Simulation summary

- monoclinic hafnium oxide in P21/c, osmium substituting for hafnium, charge -1, spin 1/2, about C1 symmetry, nucleus: Os with 6 O at 2.01 to 2.21 Å, part of the defect and with the most spin: HSE06 (remark: transition-metal guests' couplings missed their lab check; much of the isotropic part may be the PAW potential's error; the PAW potential made test molecules' isotropic parts too large; the orbital term is left out, and may be large; the isotropic part lacks core polarization; in a test radical the isotropic part was over 25% off the all-electron value) principal ¹⁸⁹Os hyperfine value (smallest in size) -115 MHz, principal ¹⁸⁹Os hyperfine value (middle in size) -256 MHz, principal ¹⁸⁹Os hyperfine value (largest in size) -387 MHz
- rutile tin dioxide, osmium substituting for tin, charge +3, spin 1/2, about D2h symmetry, nucleus: Os with 6 O at 1.85 to 1.89 Å, part of the defect and with the most spin: HSE06 (remark: transition-metal guests' couplings missed their lab check; much of the isotropic part may be the PAW potential's error; the PAW potential made test molecules' isotropic parts too large; the orbital term is left out, and may be large; the isotropic part lacks core polarization; in a test radical the isotropic part was over 25% off the all-electron value) principal ¹⁸⁹Os hyperfine value (smallest in size) -151 MHz, principal ¹⁸⁹Os hyperfine value (middle in size) -170 MHz, principal ¹⁸⁹Os hyperfine value (largest in size) -386 MHz